Simulation summary

Crystal & Space group & System & Method & Remark & Result \\
\hline
4H-SiC & P63mc & As on Si's site next to a vacancy of C, 4H polytype, charge +2, spin 1/2, on the hexagonal site of C and the hexagonal site of Si, about C3v symmetry, nucleus: C with 3 Si at 1.89 to 1.90 Å and 1 As at 1.95 Å, 1.95 Å from the atom with the most spin, mean of 3 alike & HSE06 & - & ¹³C hyperfine tensor eigenvalue with the smallest absolute value 9.28 MHz; A(¹³C) principal value (second largest in magnitude) 9.46 MHz; largest-magnitude principal value of the ¹³C hyperfine tensor 24.6 MHz; part of the ¹³C hyperfine constant a$_{iso}$ due to core-electron spin polarization -4.92 MHz \\
amorphous InGaZnO4 of low density (5.53 g/cm³) & - & O atom (bonded to 2 In, 1 Ga and 1 Zn; 3.45 Å from the defect) at interstitial H (charge +1; as a hydroxyl; nearest metals In at 2.7 Å, In at 2.7 Å, Ga at 2.9 Å, In at 3.6 Å and Ga at 4.0 Å) & LAK on r²SCAN geometries & such values missed their lab check; a learned potential made the glass & ¹⁷O quadrupole coupling C_Q (eQV_zz/h) -3.06 MHz \\
the reaction PtF2* + H* → PtF* + HF* on Si-terminated PtSi(011) (axes b < a < c) & - & - & harmonic transition-state theory on r²SCAN+rVV10//rev-vdW-DF2 & the same calculation in rev-vdW-DF2 missed its lab check on barriers; a lower minimum lies just before the saddle; only an estimate, as no saddle converged; further bonds break past the saddle & lg(k$_{f}$/s⁻¹) at 200 °C, site-normalised, unit coverages 3.3; lg(k$_{f}$/s⁻¹) at 300 °C, site-normalised, unit coverages 5.0; lg(k$_{f}$/s⁻¹) at 400 °C, site-normalised, unit coverages 6.2 \\
amorphous HfO2 with 6.7 OH per nm² & - & reaction O-H* + HfCp(NMe2)3 → O-Hf(C5H5)(NMe2)2* + HNMe2 (HfCp(NMe2)3 = (cyclopentadienyl)tris(dimethylamido)hafnium) at a full inhibitor layer of iodoethane (bound by EtI → C2H5* + I*; 1.7 per nm²), less one molecule per cell,, 1.19 nm² cell, gas at 10 Pa & transition-state theory on ωB97M-V//r²SCAN+rVV10 & not checked against measurements; one patch of a glass that a learned potential made; with estimated vibrations & Arrhenius E$_{a}$ of the reaction from the adsorbed state at 250 °C 0.57 eV; log k (base 10, k in s⁻¹) for the surface reaction from the adsorbed state at 250 °C 6.3; log10 of the reverse rate constant in s⁻¹ at 250 °C 12.0; log10 of the reaction probability at 250 °C -0.1 \\
gaseous MoO2ClI & - & name: chloroiododioxomolybdenum & ωB97M-V without VV10//ωB97X-D3(BJ) & - & magnitude of the dipole moment 1.43 D \\
AlN(10$\bar{1}$0) with 1 ML NH$_{2}$ atop surface Al and 1 ML H atop surface N (one per site) & - & band of the umbrella of CH3 bonded to Si (3 modes per cell) at the reacting site after the step N-H* + SiMe3(NMe2) → N-SiMe3* + HNMe2, supercell cross-section 0.9 nm² & PBEsol & the product may have lower forms & harmonic vibrational frequency (intensity-weighted average) 1204 cm⁻¹ \\
amorphous In-Ga-Zn oxide (In:Ga:Zn = 1:4:1) & - & O atom (neighbours Zn at 1.98 Å (which has 4 O), In at 2.08 Å (5 O), In at 2.14 Å (6 O); 3.71 Å from the defect) at an O vacancy holding one H (charge 0; as H on metal; the missing O was bonded to 3 Ga; nearest metals Ga at 1.8 Å, Ga at 2.0 Å, Ga at 2.3 Å, In at 2.9 Å and Zn at 3.1 Å) & r2SCAN & not checked against measurements; a learned potential made the glass; the structure isn't a minimum in HSE06; this form is never the stable one in HSE06 & oxygen-17 isotropic hyperfine coupling (HFC) -61.3 MHz; smallest-magnitude principal value of the ¹⁷O hyperfine tensor -46.6 MHz; oxygen-17 principal hyperfine parameter A of intermediate magnitude -46.7 MHz; principal value of A(¹⁷O) with the largest magnitude -90.7 MHz \\
the reaction Mo(C6H6)* + O* → Mo(cyclo[CCHCHCHCHCH])* + OH* on Mo(321) & - & - & rev-vdW-DF2 & this method missed its lab check; the barrier may be far too high, as the path may not begin at the reactant's lowest pose & activation energy relative to the separately adsorbed reactants 1.52 eV \\
amorphous phase of In-Ga-Zn-O with 4:2:3 cation stoichiometry & - & In atom (bonded to 6 O; 3.80 Å from the defect) at interstitial H (charge -1; as H on metal; nearest metals Zn at 1.7 Å, Zn at 1.8 Å, In at 2.4 Å, In at 3.2 Å and Ga at 3.2 Å) & LAK on r²SCAN geometries & such values missed their lab check, which had only other elements; a learned potential made the glass; usually not the lowest form at this charge; includes a lasting rearrangement of the glass & C_Q(¹¹⁵In) 127 MHz \\
hydroxylated w-ZnO(0001) with a bridging OH coverage of 5.6 nm⁻² & - & C atom (in C2H5S; bonded to 3 H and C) of reacted EtSH (split into C2H5S (on Zn) and H (on O)), adsorbate coverage of 0.92 per nm² & HSE06 ΔSCF on r²SCAN+rVV10 geometries & not checked against measurements; the slab has an unscreened polarization field; other products may be lower & ΔE$_{B}$(C 1s) relative to C bonded to 3 H and C in C2H5SH(g) -2.32 eV \\
otherwise H-covered Si(001)-2×1 & - & reaction Cl* + H* → HCl(g) (recombinative desorption; both atoms leave one Si atom) with both atoms from the first of two neighbouring top atoms that aren't dimerised (SiH-Cl and GeH-H), 2.36 nm² cell & HSE06-D3(BJ)//r²SCAN+rVV10 & r2SCAN+rVV10 missed its lab check on barriers & reaction barrier 2.69 eV; reverse barrier height with respect to the products in their adsorbed state 0.66 eV \\
amorphous SiO2 with 4.1 OH per nm² & - & C atom (in C4H12N, which has no bond to the surface; bonded to 2 H, N and C; one of 2 alike) of reacted HNEt2 (turned into C4H12N (with H from the slab, with no bond to the surface)), coverage 0.69 per nm² & r²SCAN+rVV10 & one small patch, and a learned potential made the glass; the surface is metastable, as it has a lower form; other products may be lower & C–H bond length 1.09 Å; C–N bond length 1.49 Å; d_C-C 1.51 Å; z − z(top heavy atom of the adsorbate-free surface) -0.6 Å \\
corundum-type gallium oxide & - & Li interstitial, BTE-RTA, T = 300 K, q = +1, n$_{def}$ = 1e20 cm⁻³, carrier-phonon scattering not included & PBEsol (partly with r²SCAN force constants) + T-matrix and Boltzmann transport & the same calculation in r2SCAN missed its lab check on dopants that give free carriers; the defect's scattering is probably a little low & frequency below which phonons contribute 50% of κ$_{L}$ 2.4 THz; mean free path below which phonons carry 50% of the heat 65 nm \\
Si$_{2}$N$_{2}$O in the amorphous state & - & reaction Si-O + H2 → Si-H + H-O of one molecule with one Si-O bond, single typical site: bond length 1.6 Å, Si under attack with 3 O and 1 N neighbors, departing O with 2 Si neighbors and a bond angle of 145° & r²SCAN on r²SCAN+rVV10 geometries & the same calculation in r2SCAN+rVV10 missed its lab check on reaction energies; a learned potential made the glass; the attacked bond doesn't fully break & energy of the product minus that of the free molecule plus the empty glass 2.34 eV \\
an isolated pair of neutral Sc and In atoms & - & lowest electronic state found, classical scattering by the repulsive part of the potential, by centre-of-mass energy & scalar-relativistic MP2 & not checked against measurements; less sure, as one determinant describes the pair poorly & momentum-transport cross section for collisions at 100 eV 4.51 Å²; momentum-transport cross section for collisions at 300 eV 2.67 Å²; momentum-transport cross section for collisions at 1000 eV 1.41 Å²; momentum-transport cross section for collisions at 3000 eV 0.714 Å² \\
CH$_{2}$CCH$_{2}$ on Si-terminated tetragonal WSi$_{2}$(112) & - & - & detailed balance with unit sticking on r²SCAN+rVV10//rev-vdW-DF2 & the same calculation in rev-vdW-DF2 missed its lab check on binding energies & log10 of the rate constant for desorption in s⁻¹ at 200 °C -5.0; log10 of the rate constant for desorption in s⁻¹ at 300 °C -1.0; log10 of the rate constant for desorption in s⁻¹ at 400 °C 1.8 \\